Simulation summary

With RPBE//rev-vdW-DF2, we obtain for the reaction Hf(cyclo[CCHCHCHCH])CpCl2* → HfCpCl2* + cyclo[CCHCHCHCH]* on Hf/N-terminated HfN(100) (remark: this method puts whole depositions too far uphill) a Δ$_r$E for separately adsorbed species of 0.28 eV.
Calculations on a C dangling bond back-bonded to three Si atoms near the interface of SiO$_2$ on the polar faces of 4H-SiC (model 3) (0.7 Å into the 4H-SiC from interface 2, the C face, (000-1), of 4H-SiC against SiO2, total charge 0, reaction: C-H → bare C + H in a nearby bond) with HSE06 + transition-state theory with a kT/h prefactor (remark: one path at one site in one model; the bonds that change differ from those named; this method missed its lab check) yield a common logarithm of the forward rate coefficient in s⁻¹, with zero-point correction, at 125 °C of -32.4, a common logarithm of the forward rate coefficient in s⁻¹, with zero-point correction, at 400 °C of -13.7, a zero-point-corrected log10 of the reverse reaction rate in s⁻¹ at 125 °C of 10.4 and a zero-point-corrected log10 of the reverse reaction rate in s⁻¹ at 400 °C of 11.6.